{"compound": "lithium hexatitanate", "space_group": "#12", "method": "Boltzmann equation in r2SCAN", "r2SCAN BTE coherent share of κ_lat at 300 K [%]": 15.56, "κL,max/κL,min at 300 K (r2SCAN, BTE)": 1.90, "lattice thermal conductivity along the least conductive direction at 300 K (BTE, r2SCAN) [W m-1 K-1]": 3.32, "mode-averaged phonon linewidth normalized by frequency at 300 K with the r2SCAN meta-GGA [%]": 3.5, "average lattice thermal conductivity at 300 K (r2SCAN) [W m-1 K-1]": 5.13}
{"compound": "ordered Mg0.5Cd0.5SnP2", "space_group": "#82", "method": "Boltzmann equation in r2SCAN+rVV10", "r2SCAN BTE coherent share of κ_lat at 300 K [%]": 0.34, "κL,max/κL,min at 300 K (r2SCAN, BTE)": 1.00, "lattice thermal conductivity along the least conductive direction at 300 K (BTE, r2SCAN) [W m-1 K-1]": 14.57, "average relative linewidth ⟨Γ/ω⟩ at 300 K from the r2SCAN phonon Boltzmann equation [%]": 0.59, "average lattice thermal conductivity at 300 K from the Boltzmann transport equation with r2SCAN [W m-1 K-1]": 14.57}
{"compound": "Bi2MnSe4", "space_group": "C2/m", "method": "Boltzmann equation in r2SCAN+rVV10", "r2SCAN BTE coherent share of κ_lat at 300 K [%]": 20.00, "average relative linewidth ⟨Γ/ω⟩ at 300 K from the r2SCAN phonon Boltzmann equation [%]": 4.00}
{"compound": "SrCaYRuO6", "space_group": "#7", "method": "Boltzmann equation in r2SCAN", "r2SCAN BTE coherent share of κ_lat at 300 K [%]": 17.64, "mode-averaged phonon linewidth normalized by frequency at 300 K with the r2SCAN meta-GGA [%]": 2.8}
{"compound": "perovskite lanthanum scandate", "method": "Boltzmann equation in r2SCAN", "r2SCAN BTE coherent share of κ_lat at 300 K [%]": 8.54, "κL,max/κL,min at 300 K (r2SCAN, BTE)": 1.17, "lattice thermal conductivity along the least conductive direction at 300 K (BTE, r2SCAN) [W m-1 K-1]": 4.71, "mode-averaged phonon linewidth normalized by frequency at 300 K with the r2SCAN meta-GGA [%]": 2.6, "average lattice thermal conductivity at 300 K from the Boltzmann transport equation with r2SCAN [W m-1 K-1]": 5.13}
{"compound": "SmZnPO", "space_group": "#166", "method": "Boltzmann equation in r2SCAN", "r2SCAN BTE coherent share of κ_lat at 300 K [%]": 1.59, "κL,max/κL,min at 300 K (r2SCAN, BTE)": 1.84, "lattice thermal conductivity along the least conductive direction at 300 K (BTE, r2SCAN) [W m-1 K-1]": 5.81, "average relative linewidth ⟨Γ/ω⟩ at 300 K from the r2SCAN phonon Boltzmann equation [%]": 1.78, "average lattice thermal conductivity at 300 K from the Boltzmann transport equation with r2SCAN [W m-1 K-1]": 9.08, "average lattice thermal conductivity at 300 K for a grain size of 20 nm (r2SCAN) [W m-1 K-1]": 2.8}
{"compound": "AlSb", "space_group": "F-43m", "method": "Boltzmann equation in r2SCAN+rVV10", "r2SCAN BTE coherent share of κ_lat at 300 K [%]": 0.56, "κL,max/κL,min at 300 K (r2SCAN, BTE)": 1.00, "lattice thermal conductivity along the least conductive direction at 300 K (BTE, r2SCAN) [W m-1 K-1]": 56.30, "mean relative phonon linewidth at 300 K (dispersion-corrected r2SCAN) [%]": 0.2, "average lattice thermal conductivity at 300 K from the Boltzmann transport equation with r2SCAN [W m-1 K-1]": 56.30, "measured": "thermal conductivity 60 W/(m K) (298 K, undoped)"}
{"compound": "Ag2MgGeS4", "space_group": "I-4", "method": "Boltzmann equation in r2SCAN", "r2SCAN BTE coherent share of κ_lat at 300 K [%]": 22.36, "κL,max/κL,min at 300 K (r2SCAN, BTE)": 1.18, "lattice thermal conductivity along the least conductive direction at 300 K (BTE, r2SCAN) [W m-1 K-1]": 0.59, "average relative linewidth ⟨Γ/ω⟩ at 300 K from the r2SCAN phonon Boltzmann equation [%]": 5.13, "average lattice thermal conductivity at 300 K from the Boltzmann transport equation with r2SCAN [W m-1 K-1]": 0.67}
{"compound": "Li2BaSiTe4", "space_group": "#121", "method": "Boltzmann equation in r2SCAN", "r2SCAN BTE coherent share of κ_lat at 300 K [%]": 3.71, "κL,max/κL,min at 300 K (r2SCAN, BTE)": 1.31, "lattice thermal conductivity along the least conductive direction at 300 K (BTE, r2SCAN) [W m-1 K-1]": 1.62, "average relative linewidth ⟨Γ/ω⟩ at 300 K from the r2SCAN phonon Boltzmann equation [%]": 2.49, "average lattice thermal conductivity at 300 K (r2SCAN) [W m-1 K-1]": 1.95}
{"compound": "RuSn", "space_group": "#198", "method": "Boltzmann equation in r2SCAN", "r2SCAN BTE coherent share of κ_lat at 300 K [%]": 2.58, "κL,max/κL,min at 300 K (r2SCAN, BTE)": 1.00, "lattice thermal conductivity along the least conductive direction at 300 K (BTE, r2SCAN) [W m-1 K-1]": 5.02, "average relative linewidth ⟨Γ/ω⟩ at 300 K from the r2SCAN phonon Boltzmann equation [%]": 1.00, "average lattice thermal conductivity at 300 K from the Boltzmann transport equation with r2SCAN [W m-1 K-1]": 5.02, "average lattice thermal conductivity at 300 K for a grain size of 50 nm (r2SCAN) [W m-1 K-1]": 3.2}
{"compound": "sodium monophosphide", "space_group": "#19", "method": "Boltzmann equation in r2SCAN", "r2SCAN BTE coherent share of κ_lat at 300 K [%]": 26.85, "κL,max/κL,min at 300 K (r2SCAN, BTE)": 1.55, "lattice thermal conductivity along the least conductive direction at 300 K (BTE, r2SCAN) [W m-1 K-1]": 0.89, "average relative linewidth ⟨Γ/ω⟩ at 300 K from the r2SCAN phonon Boltzmann equation [%]": 4.63, "average lattice thermal conductivity at 300 K from the Boltzmann transport equation with r2SCAN [W m-1 K-1]": 1.06}
{"compound": "orthorhombic La2TiO5", "method": "Boltzmann equation in r2SCAN", "r2SCAN BTE coherent share of κ_lat at 300 K [%]": 20.32, "κL,max/κL,min at 300 K (r2SCAN, BTE)": 2.28, "lattice thermal conductivity along the least conductive direction at 300 K (BTE, r2SCAN) [W m-1 K-1]": 1.91, "average relative linewidth ⟨Γ/ω⟩ at 300 K from the r2SCAN phonon Boltzmann equation [%]": 4.48, "average lattice thermal conductivity at 300 K (r2SCAN) [W m-1 K-1]": 2.78}